{"formula": "Sc8Rh", "sg": "I4/mmm, No. 139", "xc": "DFT (r2SCAN)", "Bader partial charge averaged over Rh sites [e]": -3.23}
{"formula": "Na2GeS3", "sg": "P21/c, No. 14", "xc": "DFT (r2SCAN)", "Bader partial charge averaged over Na sites [e]": 0.87, "Bader partial charge averaged over Ge sites [e]": 1.42, "Bader partial charge averaged over S sites [e]": -1.05}
{"formula": "Ti6ZnTe2", "sg": "P-62m, No. 189", "xc": "DFT (r2SCAN)", "Bader partial charge averaged over Ti sites [e]": 0.92, "Bader partial charge averaged over Zn sites [e]": -1.94, "Bader partial charge averaged over Te sites [e]": -1.79}
{"formula": "Au2Bi", "sg": "I4/mmm", "xc": "DFT (r2SCAN)", "Bader partial charge averaged over Au sites [e]": -0.32, "Bader partial charge averaged over Bi sites [e]": 0.63}
{"formula": "Cs2Li3GaO4", "sg": "Ibam, No. 72", "xc": "DFT (r2SCAN)", "Bader partial charge averaged over Cs sites [e]": 0.81, "Bader partial charge averaged over Li sites [e]": 0.88, "Bader partial charge averaged over Ga sites [e]": 1.76, "Bader partial charge averaged over O sites [e]": -1.50}
{"formula": "Na3Pb2TaSe6", "sg": "C2/m, No. 12", "xc": "r²SCAN+rVV10", "Bader partial charge averaged over Na sites [e]": 0.86, "Bader partial charge averaged over Pb sites [e]": 0.95, "Bader partial charge averaged over Ta sites [e]": 2.00, "Bader partial charge averaged over Se sites [e]": -1.08}
{"formula": "Ni2PtGa", "sg": "P4/mmm, No. 123", "xc": "DFT (r2SCAN)", "Bader partial charge averaged over Ni sites [e]": 0.09, "Bader partial charge averaged over Pt sites [e]": -0.89, "Bader partial charge averaged over Ga sites [e]": 0.71}
{"formula": "D022 TaNi3", "sg": "I4/mmm", "xc": "DFT (r2SCAN)", "Bader partial charge averaged over Ta sites [e]": 1.33, "Bader partial charge averaged over Ni sites [e]": -0.44}
{"formula": "ZrRhPdCu", "sg": "F-43m", "xc": "DFT (r2SCAN)", "Bader partial charge averaged over Zr sites [e]": 1.74, "Bader partial charge averaged over Rh sites [e]": -0.91, "Bader partial charge averaged over Pd sites [e]": -0.79, "Bader partial charge averaged over Cu sites [e]": -0.05}
{"formula": "Mg4SiTe6", "sg": "Cc", "xc": "r²SCAN+rVV10", "Bader partial charge averaged over Mg sites [e]": 1.61, "Bader partial charge averaged over Si sites [e]": 1.04, "Bader partial charge averaged over Te sites [e]": -1.24}
{"formula": "PmPaSe4", "sg": "C2/m", "xc": "r²SCAN+rVV10", "Bader partial charge averaged over Pm sites [e]": 1.87, "Bader partial charge averaged over Pa sites [e]": 2.17, "Bader partial charge averaged over Se sites [e]": -1.01}
{"formula": "La3Ni3Bi", "sg": "P63/m", "xc": "DFT (r2SCAN)", "Bader partial charge averaged over La sites [e]": 1.25, "Bader partial charge averaged over Ni sites [e]": -0.70, "Bader partial charge averaged over Bi sites [e]": -1.64}